DFT results

Compound & System & Theory & Remark & Energy of substitutional Zr above the most favourable Zr configuration there [eV] & Relative stability of the Zr_Cu–V_Cu pair (energy above the most stable Zr state there) [eV] \\
\hline
interfacial diffusion of Zr at the Cu(111)/α-Al2O3(0001) coincidence interface with Al termination & matched at 13:4 surface cells, rotated by 13.9°, Al2O3 strained by -4.2% and -4.2% & DFT-r2SCAN & this method missed its lab check; an idealized interface; the cell's two interfaces act on each other across the thin layer & 0.48 & 0.00 \\
interfacial diffusion of Zr at the Cu(111)/TaN(0001) coincidence interface with Ta-terminated WC-type TaN & matched at 4:3 surface cells, rotated by 30°, TaN strained by -0.6% and -0.6% & RPBE & the same calculation in r2SCAN missed its lab check; an idealized interface & 0.00 & 0.14 \\